According to r2SCAN, for one domain at 0 K, wurtzite zinc monoxide [P6₃mc, #186] has an unsigned longitudinal piezoelectric modulus d in the c direction of 11.9 pC/N.

At the r2SCAN+rVV10, for one domain at 0 K level, Cd₅OS₄ [Cmc2₁, #36] shows an unsigned longitudinal piezoelectric modulus d in the c direction of 15.7 pC/N.

According to r2SCAN+rVV10, for one domain at 0 K, AlLu₃O₆ [Cmc2₁, #36] has an unsigned longitudinal piezoelectric modulus d in the c direction of 1.5 pC/N.

According to r2SCAN, for one domain at 0 K, MnO₇Y₃ [C222₁, #20] has an unsigned longitudinal piezoelectric modulus d in the c direction of 0.0 pC/N.

According to r2SCAN+U, for one domain at 0 K, Co₃Ge₆Li₃O₁₆ [P2₁, #4] has an unsigned longitudinal piezoelectric modulus d in the c direction of 0.0 pC/N.

At the r2SCAN+U, for one domain at 0 K level, MoO₆V₃ [R3, #146] shows an unsigned longitudinal piezoelectric modulus d in the c direction of 1.2 pC/N.

According to r2SCAN+U, for one domain at 0 K, MgMo₂O₄ [Fd-3m, #227] has an unsigned longitudinal piezoelectric modulus d in the c direction of 0.0 pC/N.

At the r2SCAN+rVV10, for one domain at 0 K level, chalcopyrite lithium indium ditelluride shows an unsigned longitudinal piezoelectric modulus d in the c direction of 0.0 pC/N.

According to r2SCAN, for one domain at 0 K, Ga₂MgN₄Sn [I-42m, #121] has an unsigned longitudinal piezoelectric modulus d in the c direction of 0.0 pC/N.

At the r2SCAN, for one domain at 0 K level, NaNO2 [Imm2] shows an unsigned longitudinal piezoelectric modulus d in the c direction of 0.8 pC/N.

According to r2SCAN+rVV10, for one domain at 0 K, ErNaO₆Ti₂ [Pmc2₁, #26] has an unsigned longitudinal piezoelectric modulus d in the c direction of 11.8 pC/N.

At the PBEsol, for one domain at 0 K level, Bi₂₄Nb₂O₄₁ [P222, #16] shows an unsigned longitudinal piezoelectric modulus d in the c direction of 0.0 pC/N.

At the r2SCAN, for one domain at 0 K level, κ-gallium sesquioxide shows an unsigned longitudinal piezoelectric modulus d in the c direction of 4.6 pC/N.

According to r2SCAN+rVV10, for one domain at 0 K, Cd₃MnTe₄ [Pmm2, #25] has an unsigned longitudinal piezoelectric modulus d in the c direction of 0.3 pC/N.

At the r2SCAN+rVV10, for one domain at 0 K level, CrTaO4 [I41md] shows an unsigned longitudinal piezoelectric modulus d in the c direction of 1.1 pC/N.

According to r2SCAN+U, for one domain at 0 K, fresnoite (Ba₂O₈Si₂Ti) has an unsigned longitudinal piezoelectric modulus d in the c direction of 7.6 pC/N.

At the r2SCAN+rVV10, for one domain at 0 K level, K₂S₂Se [Cmc2₁, #36] shows an unsigned longitudinal piezoelectric modulus d in the c direction of 5.7 pC/N.

At the r2SCAN, for one domain at 0 K level, Ga₆La₄O₁₅ [Ima2, #46] shows an unsigned longitudinal piezoelectric modulus d in the c direction of 0.0 pC/N.

According to r2SCAN+U, for one domain at 0 K, CoF₆LiNi [P4₂nm, #102] has an unsigned longitudinal piezoelectric modulus d in the c direction of 0.8 pC/N.

At the r2SCAN+rVV10, for one domain at 0 K level, Cs₂S₂Te [Cmc2₁, #36] shows an unsigned longitudinal piezoelectric modulus d in the c direction of 11.2 pC/N.

At the r2SCAN+U, for one domain at 0 K level, Al₂CrLi₂O₈Sb [Cm, #8] shows an unsigned longitudinal piezoelectric modulus d in the c direction of 0.6 pC/N.

According to r2SCAN, for one domain at 0 K, GaMg₂N₄Sb [Pc, #7] has an unsigned longitudinal piezoelectric modulus d in the c direction of 7.2 pC/N.

At the r2SCAN+U, for one domain at 0 K level, LiNbO3-type FeScO3 [R3c] shows an unsigned longitudinal piezoelectric modulus d in the c direction of 5.2 pC/N.

According to r2SCAN, for one domain at 0 K, CdMg₂S₃ [Cmc2₁, #36] has an unsigned longitudinal piezoelectric modulus d in the c direction of 10.5 pC/N.